Computed values

Calculations on Pd on Ga's site in GaAl3P4 (P-43m) (an ordered alloy, in the growth that favours it most, with chemical potentials relative to the elements of -0.74 eV for Pd and -0.68 eV for Ga) with r2SCAN with HSE06 band edges (remark: an unsure finite-size correction; not checked against measurements) yield a defect formation energy at the valence band maximum (q = -3) of 7.99 eV.
With r2SCAN+rVV10 with HSE06 band edges, we obtain for the point defect Nb_Cd in zinc-blende cadmium(II) telluride (best-case growth conditions for incorporation, μ_Nb = -0.17 eV and μ_Cd = -0.18 eV with the elemental standard states as zero) (remark: the defect may not keep this charge in a larger cell; not checked against measurements) a defect formation energy at the valence band maximum (q = +3) of 0.70 eV.
Calculations on the point defect C_La in rhombohedral lanthanum aluminum oxide (R3̄c, #167) (best-case growth conditions for incorporation, μ_C = 0 eV and μ_La = -6.12 eV with the elemental standard states as zero) with r2SCAN with HSE06 band edges (remark: not checked against measurements) yield a defect formation energy at the valence band maximum (q = +1) of 2.15 eV, a defect formation energy at the valence band maximum (q = 0) of 5.35 eV, a defect formation energy at the valence band maximum (q = -1) of 8.17 eV, a defect formation energy at the valence band maximum (q = -2) of 12.40 eV and an energy of defect formation with the Fermi level at the gap centre of 4.81 eV.
With r2SCAN with HSE06 band edges, we obtain for the point defect B_As in ordered AlSb₀.₁₂₅As₀.₈₇₅ (F4̄3m, #216) (ordered alloy, 4b site with 4 Al nearest neighbors at an average distance of 2.48 Å, under the growth conditions most favorable for the defect, Δμ_B = -0.09 eV and Δμ_As = -1.25 eV relative to the elemental phases) (remark: not checked against measurements) a defect formation energy at the valence band maximum (q = -2) of 3.88 eV and an energy of defect formation with the Fermi level at the gap centre of 2.22 eV.
With r2SCAN+rVV10 with HSE06 band edges, we obtain for the point defect Nb_Pb in galena (lead sulphide) (Fm3̄m, #225) (best-case growth conditions for incorporation, μ_Nb = -1.57 eV and μ_Pb = 0 eV with the elemental standard states as zero) (remark: not checked against measurements) a defect formation energy at the valence band maximum (q = +3) of -0.28 eV and an energy of defect formation with the Fermi level at the gap centre of 0.93 eV.
With r2SCAN with HSE06 band edges, we obtain for the point defect Nᵢ in B-tantalum(V) oxide (growth conditions chosen to minimise the dopant's formation energy, N chemical potential -1.03 eV referenced to the element) (remark: a lower state may be missing; an unsure finite-size correction; not checked against measurements) a defect formation energy at the valence band maximum (q = +5) of -4.01 eV.
With HSE06, we obtain for the point defect Pd_Ta in LiNbO3-type lithium metatantalate (chemical potentials referenced to the elemental phases) (remark: an unsure finite-size correction; a hybrid suits this metal reservoir poorly; not checked against measurements) a defect formation energy at the valence band maximum (q = -5) of 29.04 eV.
With r2SCAN with HSE06 band edges, we obtain for the point defect K_Si in silicon carbodiimide nitride (Si₂CN₄) (Aea2, #41) (at chemical potentials of -1.52 eV (K) and -2.98 eV (Si) with respect to the elemental reference phases) (remark: the host itself is unstable; the chemical potentials are unsure; not converged with the cell's size; an unsure finite-size correction; not checked against measurements) a defect formation energy at the valence band maximum (q = +3) of 2.69 eV, a defect formation energy at the valence band maximum (q = -3) of 13.36 eV and an energy of defect formation with the Fermi level at the gap centre of 4.70 eV.
With r2SCAN+rVV10 with HSE06 band edges, we obtain for the point defect Nb_Ga in ordered Ga₀.₅Al₀.₅Sb (P4̄m2, #115) (ordered alloy, at the chemical-potential limit that minimizes the defect formation energy, μ_Nb = -0.81 eV and μ_Ga = -0.3 eV referenced to the elements) (remark: not checked against measurements) a defect formation energy at the valence band maximum (q = +1) of 2.53 eV, a defect formation energy at the valence band maximum (q = 0) of 2.61 eV, a defect formation energy at the valence band maximum (q = -2) of 5.33 eV and an energy of defect formation with the Fermi level at the gap centre of 2.61 eV.
With r2SCAN with HSE06 band edges, we obtain for the point defect Re_Al in Al₇BN₈ (Cm, #8) (ordered alloy, 4b site with 4 N nearest neighbors at an average distance of 1.90 Å, under the growth conditions most favorable for the defect, Δμ_Re = 0 eV and Δμ_Al = -2.23 eV relative to the elemental phases) (remark: the host itself is unstable; the chemical potentials are unsure; an unsure finite-size correction; not checked against measurements) a defect formation energy at the valence band maximum (q = +4) of -3.42 eV, a defect formation energy at the valence band maximum (q = +3) of -2.75 eV, a defect formation energy at the valence band maximum (q = -3) of 17.32 eV and a defect formation energy at the valence band maximum (q = -4) of 23.05 eV.
With r2SCAN with HSE06 band edges, we obtain for Bi on Ge's site in α-quartz GeO2 (P3121) (in the growth that favours it most, with chemical potentials relative to the elements of -2 eV for Bi and -3.08 eV for Ge) (remark: not converged with the cell's size; not checked against measurements) a defect formation energy at the valence band maximum (q = +1) of 0.33 eV, a defect formation energy at the valence band maximum (q = 0) of 2.65 eV, a defect formation energy at the valence band maximum (q = -1) of 5.71 eV and an energy of defect formation with the Fermi level at the gap centre of 2.65 eV.
With r2SCAN+rVV10 with HSE06 band edges, we obtain for the point defect Mnᵢ in alpha-antimony tritelluride (growth conditions chosen to minimise the dopant's formation energy, Mn chemical potential -1.04 eV referenced to the element) (remark: an unsure finite-size correction; a lower state may be missing; not checked against measurements) a defect formation energy at the valence band maximum (q = +2) of 0.68 eV and an energy of defect formation with the Fermi level at the gap centre of 1.11 eV.
With r2SCAN with HSE06 band edges, we obtain for the point defect Re_Sc in cubic scandium(III) oxide (8a site, 6-fold coordinated by O, average neighbour distance 2.12 Å, at the chemical potentials giving the lowest formation energy, μ_Re = 0 eV and μ_Sc = -5.96 eV referenced to the elements) (remark: not checked against measurements) a defect formation energy at the valence band maximum (q = +3) of -6.32 eV, a defect formation energy at the valence band maximum (q = +2) of -4.59 eV, a defect formation energy at the valence band maximum (q = +1) of -2.36 eV, a defect formation energy at the valence band maximum (q = 0) of 1.87 eV, a defect formation energy at the valence band maximum (q = -1) of 6.89 eV and a defect formation energy at the valence band maximum (q = -2) of 12.02 eV.
With r2SCAN+rVV10 with HSE06 band edges, we obtain for the point defect Pb_Sb in stibnite antimony(III) sulfide (4c site, 6 S neighbors, mean distance 2.84 Å, chemical potentials giving the lowest formation energy: Δμ(Pb) = -1.42 eV, Δμ(Sb) = -0.8 eV (elemental references)) (remark: not checked against measurements) a defect formation energy at the valence band maximum (q = +1) of 0.12 eV, a defect formation energy at the valence band maximum (q = -1) of 0.92 eV and an energy of defect formation with the Fermi level at the gap centre of 0.00 eV.
With r2SCAN with HSE06 band edges, we obtain for the point defect Pd_In in ordered In₀.₂₅Al₀.₇₅P (P4̄3m, #215) (ordered alloy, at the chemical-potential limit that minimizes the defect formation energy, μ_Pd = -0.79 eV and μ_In = -0.4 eV referenced to the elements) (remark: the defect may not keep this charge in a larger cell; not checked against measurements) a defect formation energy at the valence band maximum (q = +3) of 2.35 eV.
With r2SCAN+rVV10 with HSE06 band edges, we obtain for the point defect Agᵢ in ordered GeSe₀.₂₅S₀.₇₅ (P1̄, #2) (alloy with ordered site occupancies, growth conditions best suited to forming the defect, μ_Ag − μ_Ag(elemental) = 0 eV) (remark: a lower state may be missing; the defect may not keep this charge in a larger cell; not checked against measurements) a defect formation energy at the valence band maximum (q = +2) of 0.63 eV.